hybrid DFT (HSE06) run on marcasite-type ruthenium ditelluride (Pnnm), Hᵢ defect finished: (+/-) thermodynamic transition level above the valence band edge = 0.77 eV, (+/-) thermodynamic transition level below the conduction band edge = 0.31 eV
r2SCAN+rVV10 with HSE06 band edges run on C₆H₅Cu₂N₅ (P2₁/c), v_H defect, atomic position 4e: 0.15, 0.18, 0.44 finished: (+/-) thermodynamic transition level above the valence band edge = 1.40 eV, (+/-) thermodynamic transition level below the conduction band edge = 1.61 eV
hybrid DFT (HSE06) run on rhombohedral LAO (R-3c), (F_O + v_Al) complex (remark: the host may rearrange around F_O–v_Al(+1); a level of F_O–v_Al may be missing) finished: (+/2-) thermodynamic transition level above the valence band edge = 1.05 eV, (+/2-) thermodynamic transition level below the conduction band edge = 4.42 eV
hybrid DFT (HSE06) run on AgIn₂AsS₂ (I-4m2), Mn_In defect finished: (0/-) thermodynamic transition level above the valence band edge = 0.23 eV, (0/-) thermodynamic transition level below the conduction band edge = 0.57 eV